formula; symmetry; system; functional; remark; result
Cu2ZnSiSe2S2; C2; Co-for-Zn substitution (Co_{Zn}), at the defect's most favorable μ limit; r2SCAN with HSE06 band edges; further charges may be stable; midgap formation energy 0.41 eV
zinc-blende AlP; -; P interstitial (P_{i}); HSE06 hybrid DFT; -; "(+/3+) level relative to the valence band maximum 0.07 eV; (+/3+) level's depth below the conduction band minimum 2.22 eV; (0/+) level relative to the valence band maximum 1.39 eV; (0/+) level's depth below the conduction band minimum 0.90 eV; (−/0) level relative to the valence band maximum 1.42 eV; (−/0) level's depth below the conduction band minimum 0.87 eV"
InTa3O9 (001); P21/m; terminated by 2 O, with In beneath; r2SCAN meta-GGA; -; surface relaxation Δz of the outer O atoms (relative to the slab center, outward positive) -0.15 Å
ScRh4In3 (100); I4/mmm; ScRh4In3-terminated, with ScRh4In3 beneath; r2SCAN meta-GGA; -; "surface relaxation Δz of the outer Rh atoms (relative to the slab center, outward positive) -0.16 Å; surface relaxation Δz of the outer Sc atoms (relative to the slab center, outward positive) -0.03 Å"
Ruddlesden–Popper Ba3Zr2O7; -; N-for-O substitution (N_{O}), Wyckoff site 8g, x = 0, y = 0.5, z = 0.1; r2SCAN with HSE06 band edges; -; "(2+/3+) level relative to the valence band maximum 1.22 eV; (2+/3+) level's depth below the conduction band minimum 3.47 eV; (−/0) level relative to the valence band maximum 1.95 eV; (−/0) level's depth below the conduction band minimum 2.73 eV"
Ba3Si6O9N4 (10-10); P3; O-terminated, with SiO beneath, from the bulk band edges; r2SCAN meta-GGA; -; EA 1.07 eV
epsilon1-Cu3Ge; Pmmn; dilute Ta solute; r2SCAN meta-GGA; it replaces Cu; "heat of solution ΔH_sol at the solubility limit 1.45 eV; relaxation volume ΔV_rel 9.0 Å³ per solute atom"
ordered Ga0.25Al0.75N; P-43m; N vacancy (V_{N}), at the defect's most favorable μ limit; r2SCAN with HSE06 band edges; -; midgap formation energy 2.79 eV